With r²SCAN+rVV10, we obtain for RbSnBi (P6$_3$mc, No. 186) a shear modulus G of 13 GPa and an elastic modulus of 33 GPa.
Calculations on LiCo$_3$B$_2$ (P6/mmm, No. 191) with r2SCAN yield a shear modulus G of 90 GPa and an elastic modulus of 230 GPa.
Calculations on LiBaMgAlSiN4 (I-4) with r2SCAN yield a shear modulus G of 81 GPa and an elastic modulus of 201 GPa.
Experiment gives SnO2 (P42/mnm) a shear modulus of 98 GPa (polycrystal, 293 K) and a Young's modulus of 263 GPa (298 K). Calculations on SnO$_2$ (Pbcn, No. 60) with r2SCAN yield a shear modulus G of 96 GPa and an elastic modulus of 248 GPa.
Calculations on GeS (Pm, No. 6) with r²SCAN+rVV10 yield a shear modulus G of 26 GPa and an elastic modulus of 62 GPa.
With r²SCAN+rVV10, we obtain for BaSi$_2$ (Fd$\bar{3}$m, No. 227) a shear modulus G of 21 GPa and an elastic modulus of 54 GPa.
Calculations on Li2TlMgSbSe4 (Cm) with r²SCAN+rVV10 yield a shear modulus G of 14 GPa and an elastic modulus of 37 GPa.
Calculations on Ru9Al7 (Pm-3m) with r2SCAN yield a shear modulus G of 122 GPa and an elastic modulus of 311 GPa.
With r2SCAN, we obtain for TlScGeS$_4$ (P2$_1$, No. 4) a shear modulus G of 16 GPa and an elastic modulus of 40 GPa.
With r²SCAN+rVV10, we obtain for orthorhombic Cs2AgAsTe4 (Fddd) a shear modulus G of 4 GPa and an elastic modulus of 11 GPa.
Calculations on MgCd$_3$Te$_4$ (I$\bar{4}$2m, No. 121) with r²SCAN+rVV10 yield a shear modulus G of 13 GPa and an elastic modulus of 36 GPa.
Calculations on Ni$_2$Pd$_4$AgAu$_3$ (P4mm, No. 99) with r²SCAN+rVV10 yield a shear modulus G of 49 GPa and an elastic modulus of 135 GPa.